- melt-quenched amorphous InGaZnO4 (quench rate 3 K/ps), O atom (bonded to 3 In at 2.09 to 2.12 Å), defect-free, quenched sample 5: LAK on r2SCAN geometries (remark: such values missed their lab check; a learned potential made the glass) quadrupole coupling C_Q of ¹⁷O 4.11 MHz